Calculated properties

At the PBEsol energies in the five-frequency model level, an isolated Al atom in bulk Cu at a temperature of 600 °C shows an Arrhenius activation energy of the solute diffusivity of 2.07 eV.
At the PBEsol energies in the five-frequency model level, an isolated Sb atom in bulk Cu at a temperature of 200 °C shows an Arrhenius activation energy of the solute diffusivity of 1.72 eV.
At the PBEsol energies in the five-frequency model level, Ag in the Rh matrix at −0.5 GPa and a temperature of 750 °C (remark: positive pressure is hydrostatic tension) shows an Arrhenius activation energy of the solute diffusivity of 3.92 eV.